Calculated properties

Calculations on Sr2Au4Ga3Si (space group P-4m2) with r²SCAN yield a V/N of 21.1 A^3/atom.
Calculations on Y2HfIr4Si3 (space group P-4m2) with r²SCAN yield a V/N of 17.6 A^3/atom.
Calculations on Zr6IrPd (space group I4/mmm) with r²SCAN yield a V/N of 20.5 A^3/atom.
With r²SCAN, we obtain for Ac4AuO7 (space group C2/m) a V/N of 17.4 A^3/atom.
With r²SCAN, we obtain for Ti2MnGa (space group P4/mmm) a V/N of 14.2 A^3/atom.
Calculations on K2CeSi3O9 (space group P63/m) with r²SCAN yield a V/N of 15.2 A^3/atom.
With r²SCAN, we obtain for SrPdGa2Si (space group Imm2) a V/N of 19.4 A^3/atom.
With r²SCAN, we obtain for Y6BiP3S2 (space group C2/m) a V/N of 23.8 A^3/atom.
Calculations on Ba2CrF6 (space group P21/c) with r2SCAN+U yield a V/N of 17.5 A^3/atom.
Calculations on Ba3U2NpO9 (space group C2/m) with r2SCAN+U yield a V/N of 17.4 A^3/atom.
With r²SCAN, we obtain for BaSr3Np2N6 (space group C2/m) a V/N of 17.8 A^3/atom.
Calculations on LaAgSbH (space group P4/nmm) with r²SCAN yield a V/N of 20.3 A^3/atom.
With r²SCAN, we obtain for Tl2ZrW3O12 (space group C2) a V/N of 16.1 A^3/atom.
Calculations on Ra2HfS4 (space group I4/mmm) with r2SCAN+rVV10 yield a V/N of 28.4 A^3/atom.
With r2SCAN+rVV10, we obtain for Sr2MnGeSe5 (space group Cmc21) a V/N of 25.8 A^3/atom.
Calculations on Sc4Ag2In5 (space group P2/m) with r²SCAN yield a V/N of 21.9 A^3/atom.
Calculations on Cd(NO3)(OH) (space group P21/c) with r²SCAN yield a V/N of 11.2 A^3/atom.
Calculations on Zr2Pd3Au (space group P4mm) with r²SCAN yield a V/N of 17.5 A^3/atom.
Calculations on TiMnSi4 (space group P2) with r²SCAN yield a V/N of 12.9 A^3/atom.
With r²SCAN, we obtain for Cs3In(SO4)3 (space group R3c) a V/N of 18.2 A^3/atom.
With r²SCAN, we obtain for Mn4CuZnC2 (space group P-6m2) a V/N of 11.1 A^3/atom.
Calculations on Ni2Pt (space group Cmcm) with r²SCAN yield a V/N of 12.3 A^3/atom.
Calculations on Gd6H2C3O (space group C2/m) with r²SCAN yield a V/N of 16.4 A^3/atom.
Calculations on BaPd2Sn (space group Pmmn) with r²SCAN yield a V/N of 26.0 A^3/atom.